Computed values

Within TASK on r2SCAN geometries, cubic ZnS (F-43m) containing 4.0×10²⁰ cm⁻³ substitutional Cl on S sites (1.56% site fraction) (periodic charge-neutral doping, pristine r2SCAN lattice constants, SOC not included) (remark: not checked against measurements) is found to have a band velocity relative to the undoped band's (corrected for the array's band folding, at the Fermi surface) of 0.98, a spectral weight kept by the unfolded band (at the Fermi surface) of 92 %, a share of the band on Cl (at the Fermi surface) of 1.9 % and a share of the band on the replaced atom before doping (at the Fermi surface) of 0.9 %. Within r2SCAN, GaN (P63mc) with Sc on 1.39% of the Ga sites (6.1×10²⁰ cm⁻³) (periodic array of neutral dopants, at the undoped r2SCAN lattice, no spin-orbit coupling) (remark: not checked against measurements) is found to have a band velocity relative to the undoped band's (corrected for the array's band folding, conduction band, at the level that one electron per dopant would reach) of 0.99, a spectral weight kept by the unfolded band (conduction band, at the level that one electron per dopant would reach) of 99 %, a share of the band on Sc (conduction band, at the level that one electron per dopant would reach) of 0.5 % and a share of the band on the replaced atom before doping (conduction band, at the level that one electron per dopant would reach) of 0.5 %. Within TASK on r2SCAN geometries, BAs (F-43m) with Mg on 1.56% of the B sites (5.7×10²⁰ cm⁻³) (periodic array of neutral dopants, at the undoped r2SCAN lattice, no spin-orbit coupling) (remark: not checked against measurements; the mass is rough, as the band is strongly mixed) is found to have a band velocity relative to the undoped band's (corrected for the array's band folding, at the Fermi surface) of 0.82. BP:Ge (F-43m, N_Ge = 6.7×10²⁰ cm⁻³, 1.56% of B sites) (periodic charge-neutral doping, pristine r2SCAN lattice constants, SOC not included) was studied in HSE06 on r2SCAN geometries (remark: not checked against measurements), where its band velocity relative to the undoped band's (corrected for the array's band folding, at the Fermi surface) equals 1.01, its spectral weight kept by the unfolded band (at the Fermi surface) equals 87 %, its share of the band on Ge (at the Fermi surface) equals 4.4 % and its share of the band on the replaced atom before doping (at the Fermi surface) equals 0.6 %.